{"formula": "cubic Cr-Fe-Ir compound CrFe₄Ir", "sg": "F-43m, #216", "case": "neutral point defect v_Cr, 24-atom simulation cell, with respect to the elemental phases", "xc": "DFT (PBEsol)", "remark": "doubtful", "E_form [eV]": 3.47}
{"formula": "MgCd2SnO4", "sg": "Amm2", "case": "neutral Mg interstitial, 32-atom cell, from the pure elements", "xc": "HSE06+D3(BJ)", "remark": "doubtful: it includes the strain energy of another functional's geometry", "E_form [eV]": -0.44}
{"formula": "monoclinic Hf₄Zr₄CN₇", "sg": "Cm, #8", "case": "neutral point defect Oᵢ, 48-atom simulation cell, with respect to the elemental phases", "xc": "DFT (PBEsol)", "E_form [eV]": -0.38}
{"formula": "hexagonal Sc-Co-Zn compound Sc₃Co₂Zn₃", "sg": "P-62m, #189", "case": "neutral point defect v_Zn, 24-atom simulation cell, with respect to the elemental phases", "xc": "hybrid DFT (HSE06)", "remark": "doubtful: it includes the strain energy of another functional's geometry", "E_form [eV]": 1.04}